Task: estimate the r2SCAN ΔSCF on r2SCAN+rVV10 geometries result for a Cl atom (bonded to Al, and to Hf of the surface) of intact adsorbed AlMeCl2 on OH-terminated m-HfO2(-111) (terminal OH: 2.3 nm⁻², bridging OH: 2.3 nm⁻²) (0.76 nm⁻² coverage) (remark: not checked against measurements; a bond of the surface opens).
Answer: core-level Cl 2p3/2 binding-energy shift (relative to Cl bonded to Al in gaseous AlMeCl2) -2.16 eV, initial-state part of the Cl 2p3/2 shift (relative to Cl bonded to Al in gaseous AlMeCl2) -0.59 eV and final-state (screening) part of the Cl 2p3/2 shift (relative to Cl bonded to Al in gaseous AlMeCl2) -1.57 eV